Q: What does HSE06 give for the (1 1 0) face of MoIr (P4/mmm) (film 5.8 angstroms in thickness)?
A: The work function is 4.7 eV.

Task: estimate the r2SCAN+D3(BJ) result for a freestanding sheet of MoReSe4 (Cm) (1-layer).
Answer: work function 4.5 eV

Task: estimate the HSE06 result for the (0 0 1) face of CoGa2 (Cmcm) (film 12.1 angstroms in thickness).
Answer: work function 4.1 eV

Task: estimate the r2SCAN result for a (110) film of Mg3PdZn (about 9 Å thick (on the ordered crystal's own axes), with In for the outermost Mg).
Answer: work function 4.1 eV